Computed values

a mean-field microkinetic model on optB88-vdW//rev-vdW-DF2 (worse than guessing on published processes) gives the thermal ALD cycle MoOF<sub>4</sub> / purge / NH<sub>3</sub> / purge for Mo on Mo(110) (doses: 10 Pa for 2 s then 100 Pa for 10 s, with 5 s purges) (remark: this model missed its lab check; saturation is unsure, as dense layers rebuild the surface; no growth of Mo, with solid MoN favoured; that may be false, as this functional puts deposition too far uphill) a net Mo growth per cycle (200 °C) of 0.00 atoms/nm², a net Mo growth per cycle (300 °C) of 0.00 atoms/nm² and a net Mo growth per cycle (400 °C) of 0.00 atoms/nm².